- In2TlRbCl4 (P2/m, monoclinic): LDA (remark: doubtful: it includes the strain energy of another functional's geometry) ΔE_f -1.18 eV atom⁻¹
- Pb3RhMo12 (Fm-3, cubic): r2SCAN ΔE_f 0.32 eV atom⁻¹
- AgRu2Y4 (R-3m, rhombohedral): PET-OMat-S (machine-learned potential) ΔE_f -0.30 eV atom⁻¹
- Sc8Y (I4/mmm, tetragonal): LDA (remark: doubtful: it includes the strain energy of another functional's geometry) ΔE_f 0.10 eV atom⁻¹